First-principles data

## Zr2TiMoSi4 (Pm)
LAK results
remark: doubtful: it includes the strain energy of another functional's geometry
formation energy per atom: -0.6 eV atom⁻¹

## Zr3CuAs (Cmcm)
PBEsol results
cell volume per atom: 20 Å³ per atom